Simulation summary

crystal  symmetry  system  theory  result
Si  Ia-3  +1% biaxial strain in the (111) plane  DFT (r2SCAN)  energy relative to the unstrained cell 2.427 meV/atom; mean in-plane stress, positive in tension 2.101 GPa
cubic antiperovskite Ca3GeO  Pm-3m  +1.5% uniaxial strain along [001]  PET-OMat-S (machine-learned potential)  energy relative to the unstrained cell 1.566 meV/atom; uniaxial stress, positive in tension 1.576 GPa